DFT results

formula; case; theory; remark; result
thermal ALD of IrSi on Si-terminated IrSi(011) (axes b < a < c) from Ir(C2H4)2Cp, then SiHCl3, then H2; doses: 10 Pa for 2 s then 100 Pa for 10 s then 100 Pa for 10 s, with 5 s purges; a mean-field microkinetic model on rev-vdW-DF2 (worse than guessing on published processes); "this model missed its lab check; growth from the precursor alone may be false; the model has no sink for the precursor's carbon, so any that stays limits growth; self-limited growth, off the film's composition"; "net Ir loading per cycle at T = 400 °C 4.7 atoms/nm²; net Si loading per cycle at T = 400 °C 2.1 atoms/nm²"
thermal Ir ALD on Ir(111) with (EtCp)Ir(CHD) as the precursor, NH3 as the first co-reactant and H2 as the second; doses: 10 Pa for 2 s then 100 Pa for 10 s then 100 Pa for 10 s, with 5 s purges, chd: 1,3-cyclohexadiene; a mean-field microkinetic model on r2SCAN+rVV10//rev-vdW-DF2 (worse than guessing on published processes); "this model missed its lab check; the model has no sink for the precursor's carbon, so any that stays limits growth; self-limited growth"; net Ir loading per cycle at T = 400 °C 1.5 atoms/nm²